Computed values

Q: What does r²SCAN+rVV10 give for P63/mmc Tm(0001) on R-3m KSmS2(0001) (remark: this method failed a lab check: work of separation)?
A: The work of separation per unit area is 0.232 J/m^2.

Q: What does r²SCAN+rVV10 with HSE06 band edges give for the tetragonal AlInAs2 (112) [zincblende (110)]/cubic dysprosium oxide (110) interface (remark: 4f levels left out)?
A: The ΔEv (AlInAs2 relative to Dy2O3) is 2.58 eV and the ΔEc (AlInAs2 relative to Dy2O3) is -1.51 eV.

Task: estimate the r²SCAN+rVV10 result for hafnium oxide (010) (Pbca) with a cubic yttrium dodecaboride (100) overlayer (remark: this method failed a lab check: work of separation).
Answer: work of separation per unit area 2.76 J/m^2

Q: What does r²SCAN+rVV10 give for Pm-3m ZrRu(100) on P-1 HfZrO4(001) [baddeleyite (001)]?
A: The shortest nearest-neighbor distance across the interface is 2.15 angstrom and the interface dipole Δ is 0.528 eV.

Task: estimate the r²SCAN+rVV10 with HSE06 band edges result for the tetragonal Sr2ZnN2 (110)/tetragonal copper indium sulfide (101) interface.
Answer: ΔEv (Sr2ZnN2 relative to CuInS2) -0.387 eV and ΔEc (Sr2ZnN2 relative to CuInS2) 0.0459 eV

Q: What does r²SCAN+rVV10 give for hexagonal molybdenum ditelluride (0001) with a tetragonal actinium oxychloride (001) overlayer?
A: The work of separation per unit area is 0.257 J/m^2, the shortest nearest-neighbor distance across the interface is 3.69 angstrom and the interface dipole Δ is 0.00264 eV.

Task: estimate the r²SCAN+rVV10 result for P-3m1 Mg3Sb2(0001) on R-3 CrI3(0001).
Answer: work of separation per unit area 0.426 J/m^2, shortest nearest-neighbor distance across the interface 2.88 angstrom and interface dipole Δ -1.46 eV

Q: What does r²SCAN+rVV10 give for trigonal tellurium (10-10) with a cubic barium oxide (100) overlayer?
A: The work of separation per unit area is 0.472 J/m^2, the shortest nearest-neighbor distance across the interface is 2.00 angstrom and the interface dipole Δ is -1.74 eV.

Q: What does r²SCAN+rVV10 with HSE06 band edges give for R-3m BaTiF6(11-20) on Cmcm InI(001), fit 3?
A: The ΔEv (BaTiF6 relative to InI) is -5.84 eV and the ΔEc (BaTiF6 relative to InI) is -0.619 eV.

Task: estimate the r²SCAN with hybrid band edges result for Hf0.8Ga0.2O1.9/gallium nitride (remark: a learned potential made the glass).
Answer: valence-band offset ΔEv (barrier for holes) 0.992 eV

Task: estimate the r²SCAN+rVV10 result for orthorhombic ScAlN2 (110) [wurtzite (10-10)] with a fcc platinum (110) overlayer (remark: this method failed a lab check: work of separation).
Answer: work of separation per unit area 3.06 J/m^2

Q: What does r²SCAN with HSE06 band edges give for gallium arsenide (110) with an indium overlayer (remark: this method failed a lab check: a barrier's change between two contacts on one III–V crystal; this method failed a lab check: a barrier's change between two nitrides or other such compounds on Si or Ge)?
A: The barrier height ΦBn is 0.892 eV and the barrier height ΦBp is 0.334 eV.
Measurements on In on GaAs find a Schottky barrier for electrons of 0.83 eV (300 K, n-type) and a Schottky barrier for holes of 0.55 eV (single crystal, (110) face, in situ cleaved, p-type, UPS).